First-principles data

Compound & Space group & System & Theory & Remark & Theoretical band gap [eV] \\
\hline
1T-VSe2 & P-3m1 & - & HSEsol & - & 0.00 \\
(100)-oriented Ni$_4$Cu$_3$Al surface & I4/mmm, No. 139 & 3.6 Å film & HSE12s & - & 0.00 \\
(110)-oriented RaSrCdSb$_2$ surface & Cmc2$_1$, No. 36 & 9.4 Å film & HISS & - & 1.39 \\
SrS3 & Aea2 & - & hybrid DFT (HSE06) & - & 2.14 \\
Ba4Co3NiGa8 & Cm & - & HISS & - & 0.00 \\
YMoN3 & P21/m & (110) surface, 8.9 Å film & hybrid DFT (HSE06) & - & 2.41 \\
LiYPo$_2$ & R$\bar{3}$m, No. 166 & - & HSE12 & - & 1.56 \\
ordered Mg$_{0.5}$Zn$_{1.5}$La & P4/mmm, No. 123 & - & hybrid DFT (HSE06) & doubtful: it relaxed to a cell whose proportions differ from the given one's by over 8% & 0.00 \\